Compound, Symmetry, Case, Theory, Remark, Result
clean (0001) face of Al2O3 in the alpha phase, -, "surface O atom (bonded to W of the adsorbate; 4.6 Å above the adsorbate-free surface's top heavy atom) beside reacted WCl6 (split into Cl5OW (with O from the slab, on Al) and Cl (on Al)), θ = 0.73 nm⁻²", r2SCAN+rVV10, other products may be lower, length of the O-W bond to the adsorbed species 1.67 angstrom
reaction RhCp(CO)2* → Rh(cyclo[CCHCHCHCH])(CO)2* + H* on Rh(211), -, -, harmonic transition-state theory on RPBE//rev-vdW-DF2, "an adsorbate's ring lies on the surface, and has nearly left its metal; the barrier may be too low, as DFT didn't follow the whole path; it probably has a faster way to split", "log₁₀(k_−1/s⁻¹), reverse step, per site with θ = 1 for each reacting adsorbate, T = 300 °C 9.8"
gas-phase protolysis Sc(MeCp)3 + HI → Sc(MeCp)2I + MeCpH, -, MeCpH: 1-methylcyclopentadiene, PBE0-D3(BJ)//ωB97X-D3(BJ), the same calculation in ωB97M-V missed its lab check on transition metals' reaction enthalpies, molar reaction enthalpy ΔrH at T = 298 K -108.8 kJ mol⁻¹
Si dangling bond with three N back-bonds plus an added F atom near the interface between Si3N4 and the polar faces of Al0.25Ga0.75N, -, "amorphous Si3N4 on Al0.25Ga0.75N(000-1) (N face), interface no. 2, 1.0 Å from the interface into the Si3N4", HSE06, one site in one model, "net spin magnetic moment in charge state 0 0.00 μB; F–Si bond length, the shortest bond of the F atom, in charge state 0 1.605 angstrom; q_IAO(F), charge state 0 -0.53 e"
interstitial H near the interface of pseudomorphic Al0.5Ga0.5N on GaN(0001), -, "5.1 Å into the GaN from interface 2, the N face, (000-1), of GaN against Al0.5Ga0.5N, bonded to 1 N at charge +1, bonded to 3 Ga at charge -1", r²SCAN, one site in one model; a metastable level in HSE06; the same calculation in HSE06 missed its lab check, 0/-1 CTL relative to the GaN VBM 1.49 eV
solid Al2Ni(acac)4(OiPr)4, -, "molecular crystal, space group Ccce, 2 formula units per primitive cell", rev-vdW-DF2, this method missed its lab check on differences between like compounds; this functional's sublimation energies depend on the pseudopotentials, "static energy of sublimation ΔE_sub, phonons and molecular vibrations excluded 192.9 kJ mol⁻¹; enthalpy change on sublimation at 298 K 190.6 kJ mol⁻¹; energy required to separate the crystal into isolated molecules frozen at their crystal geometry 200.9 kJ mol⁻¹; molecular relaxation energy (gas-phase minimum minus isolated molecule at its crystal geometry) -8.1 kJ mol⁻¹"
Pt(111) slab with a p(2×2) array of O adatoms in threefold fcc positions (¼ monolayer), -, "C atom (in C8H10O2Ru; bonded to 3 H and C; one of 2 alike) of the adsorbed product of the step Ru(dmbd)(CO)3 → Ru(dmbd)(CO)2* + CO* (dmbd = 2,3-dimethylbutadiene), θ = 0.94 nm⁻²", PBEsol ΔSCF on r2SCAN+rVV10 geometries, "its lab check passed, but had no case like this; the program warned about the relaxation's electronic state; the product may have lower forms", C 1s core-level binding energy relative to EF (calibrated against one experimental peak) 284.41 eV
V-for-Ru substitution in amorphous Ru37Ta37N26, -, site-averaged, r²SCAN, a learned potential made the glass, Bader charge of V 0.99 e; QTAIM atomic volume of V 10.4 Å³; μ(V) 0.7 μB; distance from V to its nearest neighbor 2.16 angstrom
reactant complex of the gas-phase insertion MoHCp(CO)3 + SiF2 → Mo(SiHF2)Cp(CO)3, -, singlet spin state, ωB97X-D3(BJ), -, molar entropy at 298 K and 1 bar referenced to the isolated reactants -156.1 J/(mol K); Hirshfeld fragment charge (first reactant) 0.15 e
Al3Pd2, "P-3m1, #164", "free-standing [2-1-10] nanowire (d = 1.2 nm), longitudinal transport at 300 K, one 30-atom Al18Pd12 unit per period", r²SCAN, not checked against measurements, ballistic Landauer conductance 6.34 G₀; area-specific ballistic conductance G_bal/A 0.434 ×10¹⁵ S/m²; ballistic conductance per unit area relative to bulk 0.807; ratio of electrical conductivity to that of the bulk for a common constant relaxation time 0.505
NiSi (nickel monosilicide), "Pnma, #62", "(110) surface plane, MnP-type structure, axes b < a < c, 16.8 Å slab, relaxed in the 1×1 cell, a corrugated cut whose sides interlock by 0.40 Å, with Si outermost on both sides, for the Ni atom 0.41 Å below the outermost atom", r²SCAN, -, vertical shift from the bulk lattice site (positive towards the vacuum) -0.23 angstrom; lateral displacement relative to the bulk-terminated position 0.24 angstrom; Bader charge -0.55 e; closest Ni-Si contact 2.185 angstrom
amorphous indium gallium oxide with an atomic In:Ga ratio of 1:2, -, "O atom (bonded to 1 In and 2 Ga; 2.48 Å from the defect) at an O vacancy with two H 3.5 and 4.1 Å away (charge 0; as two H on metals; the missing O was bonded to 1 In and 2 Ga; the metals nearest to the vacant site are Ga at 2.0 Å, In at 2.0 Å, Ga at 2.3 Å, In at 3.0 Å and In at 3.5 Å)", HSE06 on r2SCAN geometries, such values missed their lab check; a learned potential made the glass, ¹⁷O NMR quadrupolar coupling parameter C_Q 5.36 MHz
monoclinic ZrO2, P21/c, "interstitial N, net spin 0 μB at charge +3 and 1 μB at charge +2", HSE06, the host also self-traps holes; such energies were too low in their lab check, vertical optical transition energy for hole ionization at q = +3 2.57 eV
bare wurtzite ZnO(10-10), -, "reaction AlCl3 → AlCl2* + Cl* (dissociative adsorption), 1.34 nm² supercell", transition-state theory on r2SCAN+rVV10, this method missed its lab check on barriers, base-10 logarithm of the forward reaction rate constant (s⁻¹) from the adsorbed complex at 100 °C 9.4; base-10 logarithm of the forward reaction rate constant (s⁻¹) from the adsorbed complex at 200 °C 10.2; base-10 logarithm of the forward reaction rate constant (s⁻¹) from the adsorbed complex at 300 °C 10.7; base-10 logarithm of the forward reaction rate constant (s⁻¹) from the adsorbed complex at 400 °C 11.0
Ru, P63/mmc, "cleavage through a sheet of Ga on Ru sites in the (0001) plane, 3.95 Ga per nm² or 1 per 4 primitive cells of the plane, neutral cell, cut between atomic planes 2.13 Å apart", PBEsol on rescaled r2SCAN geometries, the same calculation in r2SCAN missed its lab check; may be of another magnetic state, "change in relaxed ideal work of fracture per Ga atom (energy at the new surface minus that in the bulk, negative if embrittling) -1.40 eV; relaxed (W_sep − W_sep,pure)/W_sep,pure -14.6 %"
interstitial Fe near the interface of SiO2 on Si(001) (model 2), -, "1.5 Å into the Si from interface 1, bonded to 4 O at charge +2, bonded to 6 Si at charge -2, Fermi level at the VBM of Si, against bcc Fe", HSE06, one site in one model; includes a wider rearrangement of the stack; its rebonding leaves an atom further out short of a bond; the defect moves or rebonds away from this site; a hybrid's energy for a metal is a doubtful reference; not checked against measurements, formation energy (q = -2) 5.88 eV
α-cristobalite SiO2(101) with 4.9 single Si-OH groups per nm², -, "reaction O-Co(acac)2* + H2O → O-Co(OH)(acac)* + Hacac (co-reactant's ligand exchange; following O-H* + Co(acac)3 → O-Co(acac)2* + Hacac; the grafted Co is bonded to one O and one OH of the surface), 1.63 nm² surface cell", r2SCAN+rVV10, this method missed its lab check on barriers; a lower path may exist; a spin crossing wasn't calculated; a structure isn't fully relaxed, "transition state energy with respect to the isolated reactants 0.09 eV; overall activation energy, largest rise from any state to a later one, with desorption included 2.78 eV"
Ir(cyclo[C(CH2CH2)CHCHCHCH]) adsorbed on Ir(100), -, -, rev-vdW-DF2, "an adsorbate's ring lies on the surface, and has nearly left its metal", "shortest bond between an Ir atom of the adsorbate and an Ir atom of the surface 2.43 angstrom; shortest C-Ir distance (adsorbate C, surface Ir) 2.15 angstrom; r(Ir–C) within the adsorbate 2.05 angstrom; longest intra-adsorbate C-C bond length 1.54 angstrom"
"HfO2(001) (monoclinic, hydroxylated, bridging OH at 7.6 nm⁻²)", -, "surface Hf atom (bonded to 6 O, and to As of the adsorbate; 1.1 Å below the adsorbate-free surface's top heavy atom) beside intact adsorbed AsH3, θ = 0.95 nm⁻²", r2SCAN ΔSCF on r2SCAN+rVV10 geometries, "its lab check passed, but had no case like this; less sure for a transition metal in a compound", Hf 4f7/2 BE shift from the substrate signal -0.04 eV; initial-state component of the Hf 4f7/2 binding energy shift with respect to the substrate line -0.17 eV; Hf 4f7/2 core-level shift from the substrate line (final-state part only) 0.13 eV
one Cu adatom on unpassivated Si(100) with buckled Si–Si dimers in a p(2×2) arrangement, -, adsorbed without reacting with the surface, PBEsol, the same calculation in r2SCAN+rVV10 missed its lab check; may include a change of the surface itself; an atom lies within the surface; the intact adatom is only metastable, "−E_ads, relative to the free atom (positive for stable adsorption) 3.77 eV"
MoS2 (molybdenum disulfide), -, "S recoil, 2H, PKA with 3 Mo neighbours, 150 atoms, T = 0 K, r2SCAN+rVV10 lattice, direction [-1 0.04 0.96 0.42], 4° from the closest bond vector, passing 0.2 Å from the Mo atom 2.4 Å ahead, one run with E_PKA = 24.8 eV", r2SCAN molecular dynamics, -, kinetic energy of the primary knock-on atom at 3.71 fs 22.53 eV; kinetic energy of the primary knock-on atom at 5.69 fs 18.07 eV; kinetic energy of the primary knock-on atom at 7.98 fs 9.11 eV; kinetic energy of the primary knock-on atom at 12.42 fs 0.70 eV; kinetic energy of the primary knock-on atom at 18.01 fs 7.18 eV; kinetic energy of the primary knock-on atom at 26.3 fs 7.63 eV
the aqueous oxidation of the Si-H bond of Si(SiH3)F2-H (a cluster model of silicon) by H2O2 with HF, -, "3 further explicit waters, etchant at 1 mol/L, its parts already together, multistep oxidation", LC-ωPBE-D3(BJ)/SMD//B3LYP-D4, this method missed its lab check, "ΔGRC relative to isolated reactants (T = 25 °C) 21.7 kJ mol⁻¹; free energy ΔG of the reaction intermediate referenced to infinitely separated reactants (adduct, 25 °C) 36.0 kJ mol⁻¹; free energy of the second transition state (H–O bond forming, Si–H and O–O bonds breaking, hydrogen transfer) with respect to the isolated reactants at 25 °C 95.9 kJ mol⁻¹; product-complex free energy at 25 °C, referenced to the free reactants -453.8 kJ mol⁻¹"
"hydroxylated bixbyite Y2O3(111), with 3.1 bridging OH per nm²", -, "surface Y atom (bonded to 5 O, and to O of the adsorbate; 1.5 Å below the adsorbate-free surface's top heavy atom) beside reacted HCOOH (split into CHO2 (on Y) and H (on O)), coverage 0.52 per nm²", r2SCAN ΔSCF on r2SCAN+rVV10 geometries, "its lab check passed, but had no case like this; its calibration, in a metal, may not carry over; other products may be lower; less sure for a transition metal in a compound", "Y 3d5/2 core-level binding energy (CLBE, from the surface's pre-adsorption vacuum level, aligned to one measured peak) 160.45 eV"
"In-Ga-Zn oxide (amorphous, 1:3:6 metal atomic ratio)", -, "Ga atom (bonded to 4 O; 3.28 Å from the defect) at an O vacancy holding one H (charge +1; as H on metal; the missing O was bonded to 2 Ga and 2 Zn; nearest metals Zn at 1.8 Å, Ga at 1.9 Å, Ga at 2.4 Å, Zn at 2.4 Å and Ga at 3.5 Å)", r²SCAN, such values missed their lab check; a learned potential made the glass, ⁷¹Ga C_Q -17.7 MHz; ηQ 0.80
amorphous gallium zinc oxide with an atomic Ga:Zn ratio of 1:2, -, "O atom (bonded to 2 Ga and 2 Zn; 2.83 Å from the defect) at interstitial H (charge +1; as a hydroxyl; nearest metals Ga at 2.2 Å, Ga at 2.4 Å, Zn at 2.5 Å, Zn at 2.7 Å and Zn at 2.9 Å)", r²SCAN, "not checked against measurements; a learned potential made the glass; without the cell's charged background, about 0.2 eV higher per unit of positive charge; with the core hole its sign may differ", initial-state O 1s core-level binding energy shift relative to the O average in the defect-free film 0.82 eV; initial-state O 1s core-level binding energy shift relative to the same atom in the defect-free structure 0.01 eV
SiH2Cl2 on am-Ta2O5 with a surface OH concentration of 4.7×10¹⁴ cm⁻², -, "coverage 0.79 per nm², reacted: split into SiH2Cl (on O) and Cl (on Ta), 1 Si-Cl bond opened", RPBE-D3//r2SCAN+rVV10, "not checked against measurements; one small patch, and a learned potential made the glass; the surface is metastable, as it has a lower form; other products may be lower", energy change on reactive adsorption of the gas-phase molecule (negative if exothermic) -1.65 eV
"HBr-adsorbed β-Si3N4(10-10) (3.0 molecules/nm², initially bare)", -, 1.32 nm² surface cell, r2SCAN+rVV10, "a rebuilt layer, which a real surface needn't reach", "mean QTAIM (Bader) atomic charge in the starting surface, surface N subsequently bonded to 1 added H -2.28 e; mean Bader charge of surface N bonded to 1 added H, after modification -2.03 e; avg. N-Si back bond length, surface before modification, intact bonds, surface N with 1 added H 1.614 angstrom; final mean length of surviving N–Si back bonds at surface N coordinated by 1 added H 1.699 angstrom"
"In-Ga-Zn oxide (amorphous, 1:4:1 metal atomic ratio)", -, "Ga atom (bonded to 4 O; 3.60 Å from the defect) at an O vacancy holding one H (charge -1; as H on metal; the missing O was bonded to 2 Ga and 1 Zn; nearest metals Ga at 1.3 Å, Ga at 1.7 Å, Zn at 2.1 Å, Ga at 3.0 Å and Ga at 3.5 Å)", r²SCAN, "not checked against measurements; a learned potential made the glass; metals trap two of the electrons, and in HSE06 such forms are almost never as stable as charge +1; without the cell's charged background, about 0.2 eV higher per unit of positive charge; with the core hole its sign may differ", initial-state Ga 1s core-level binding energy shift relative to the Ga average in the defect-free film 0.11 eV; initial-state Ga 1s core-level binding energy shift relative to the same atom in the defect-free structure -0.06 eV
the reactant complex of the gas-phase ligand exchange SiH(CH3)2(N(CH3)2) + BH3 → SiH2(CH3)(N(CH3)2) + BH2CH3, -, singlet, ωB97M-V//ωB97X-D3(BJ), not checked against measurements, enthalpy relative to the separated reactants at 298 K -141.7 kJ mol⁻¹
amorphous gallium zinc oxide with an atomic Ga:Zn ratio of 2:1, -, "Ga atom (bonded to 4 O; 3.71 Å from the defect) at interstitial H (charge -1; as a hydroxyl; nearest metals Zn at 2.3 Å, Ga at 2.4 Å, Ga at 2.5 Å, Ga at 2.7 Å and Ga at 2.8 Å)", r²SCAN, such values missed their lab check; a learned potential made the glass; metals trap two of the electrons; includes a lasting rearrangement of the glass, ⁷¹Ga C_Q 22.1 MHz; ηQ 0.51
rutile germanium dioxide, -, "Al in an interstitial position, q = +3", r2SCAN + T-matrix, not checked against measurements; the defect's scattering is probably a little low; a charged defect's resonance can depend on the cell's size, "lowest resonant phonon-scattering frequency, sharp or broad, from the scattering phase shifts 3.8 THz"
isolated slab with 6 metal-atom layers built from bulk ferroelectric Pca21 Hf0.5Zr0.5O2 in the (111) orientation, -, "polar axis c, Hf and Zr in alternate planes, with 1 × (OH⁻ added on the positive face and H⁺ added on the negative face), doped with 2 La for Hf and 1 O vacancy per 45 Å² cell, dopants in the middle layers", r2SCAN+rVV10, not checked against measurements; the doped film is only metastable; sensitive to the arrangement of H; its sign can depend on which middle layer the dopants took, change in the vacuum level difference across the slab relative to the undoped slab (positively polarised face minus negatively polarised face) 0.01 eV